Compound  Space group  Method  Result
SrCaHf₂O₆  No. 26  r2SCAN  theoretical density 7.312 g/cm^3; mean NN distance 2.147 Å; unit-cell parameter a 8.074 Å; lattice parameter b 5.661 Å; unit cell dimension c 5.770 Å; ⟨dNN⟩ (Hf site, 6-fold coordination) 2.084 Å
Zr₂Nb₅  No. 166  r2SCAN  theoretical density 7.973 g/cm^3; mean NN distance 2.864 Å; unit-cell parameter a 4.745 Å; unit cell dimension c 20.73 Å; ⟨dNN⟩ (Zr site, 14-fold coordination) 3.147 Å
Ti3WAu2  P4/mmm  r2SCAN  theoretical density 11.94 g/cm^3; mean NN distance 2.763 Å; unit-cell parameter a 3.149 Å; unit cell dimension c 10.12 Å; ⟨dNN⟩ (Au site, 14-fold coordination) 3.019 Å
Ba₆MgZnO₈  No. 155  r2SCAN  theoretical density 5.763 g/cm^3; mean NN distance 2.317 Å; unit-cell parameter a 7.948 Å; unit cell dimension c 16.46 Å; average bond length from Zn to its 3 closest atoms 1.880 Å; average bond length from Mg to its 3 closest atoms 1.883 Å